DFT results

Task: estimate the DFT-r2SCAN result for the (211) facet of GaMn (space group Pmma).
Answer: E_surf 1.16 J/m2

Task: estimate the DFT-r2SCAN result for the (121) surface of AgHg6InSi4O4F24 (space group P1).
Answer: E_surf 0.29 J/m2

Q: What does DFT-r2SCAN give for the (112) facet of Zr3SiO8 (space group I-42m)?
A: The E_surf is 1.54 J/m2.

Q: What does DFT-r2SCAN give for the (01-18) facet of Fe9Si (space group R-3m)?
A: The E_surf is 2.46 J/m2.

Task: estimate the DFT-r2SCAN result for the (010) facet of potassium stannate (space group Pnma).
Answer: E_surf 0.47 J/m2

Task: estimate the DFT-r2SCAN result for the (10-1) facet of Fe2GeO5 (space group P2/m) (remark: may be polar).
Answer: E_surf 1.25 J/m2

Q: What does DFT-r2SCAN give for the (110) facet of tetragonal tungsten disilicide?
A: The E_surf is 2.44 J/m2.

Q: What does DFT-r2SCAN give for the (120) facet of Ni3CuO6 (space group Cmmm) (remark: perhaps lowered by a distortion)?
A: The E_surf is 1.54 J/m2.

Q: What does DFT-r2SCAN give for the (010) facet of Pd14Co2S7 (space group Fmm2)?
A: The E_surf is 1.08 J/m2.

Task: estimate the DFT-r2SCAN result for the (110) facet of orthorhombic magnesium silicon nitride (space group Pna2_1) (remark: may be polar).
Answer: E_surf 2.43 J/m2

Task: estimate the DFT-r2SCAN result for the (111) facet of SnCs2GeCl6 (space group Fm-3m).
Answer: E_surf 0.11 J/m2

Q: What does DFT-r2SCAN give for the (001) surface of Cu3Ti2TaO8 (space group P2/m)?
A: The E_surf is 0.67 J/m2.

Q: What does DFT-r2SCAN give for the (10-10) facet of Mn3Hf2Si (space group P6_3/mmc)?
A: The E_surf is 2.26 J/m2.

Q: What does DFT-r2SCAN give for the (0001) facet of MoBeN2 (space group P6_3mc) (remark: may be polar)?
A: The E_surf is 2.70 J/m2.

Task: estimate the DFT-r2SCAN result for the (0001) facet of MgB3N3Se (space group P-3).
Answer: E_surf 0.06 J/m2

Task: estimate the DFT-r2SCAN result for the (10-10) facet of BiSc2Te (space group P-6m2).
Answer: E_surf 0.76 J/m2

Task: estimate the r²SCAN+rVV10 result for the (011) facet of siderotil (FeSO4·5H2O).
Answer: E_surf 0.33 J/m2

Q: What does r²SCAN+rVV10 give for the (310) facet of SnCa2S4 (space group Fd-3m)?
A: The E_surf is 0.75 J/m2.

Q: What does r²SCAN+rVV10 give for the (40-1) facet of SnZn2Sb2 (space group C2/m)?
A: The E_surf is 0.56 J/m2.

Q: What does DFT-r2SCAN give for the (113) surface of V4MnFe3 (space group P4/mmm)?
A: The E_surf is 2.82 J/m2.

Q: What does DFT-r2SCAN give for the (10-12) facet of Ti2NaKTe4 (space group P-3m1)?
A: The E_surf is 0.29 J/m2.

Q: What does DFT-r2SCAN give for the (01-12) facet of scandium aluminate (space group R3c)?
A: The E_surf is 1.64 J/m2.

Q: What does DFT-r2SCAN give for the (0001) facet of WV8Ge (space group R-3m)?
A: The E_surf is 2.18 J/m2.

Task: estimate the DFT-r2SCAN result for the (10-14) facet of Ru3B (space group R-3c).
Answer: E_surf 2.13 J/m2